At the r²SCAN level, an O atom (bonded to 2 Ga and 1 Zn; to 1 Ga and 3 Zn without the defect; 3.95 Å from the defect) at an O vacancy (charge +2; the missing O was bonded to 1 In, 1 Ga and 1 Zn; nearest metals In at 2.1 Å, Zn at 2.2 Å, Ga at 2.4 Å, Zn at 2.9 Å and Zn at 3.0 Å) in amorphous form of InGaZnO₄ (remark: such values missed their lab check; a learned potential made the glass) shows a ¹⁷O QCC (C_Q) of 4.10 MHz and an electric field gradient asymmetry parameter of 0.78.